CsCdCl3 (space group R3m), on the lattice of CsGeCl3 by DFT (PBEsol) => elastic constant C33 45.15 GPa, elastic constant C44 15.70 GPa, Poisson's ratio (Hill average) 0.288, longitudinal speed of sound in a polycrystal 3.474 km/s, transverse speed of sound in a polycrystal 1.896 km/s, elastic Debye temperature 203.8 K
Hf4AlN3 (space group P63/mmc) by HSE03 => calculated band gap 0.00 eV